[r²SCAN] SrZn2InGa (space group I4mm): ρλ along the c-axis = 13.13 10⁻¹⁶ Ω m²
[r²SCAN] Hf3N2 (space group R3m, no. 160): ρλ along the c-axis = 12.47 10⁻¹⁶ Ω m²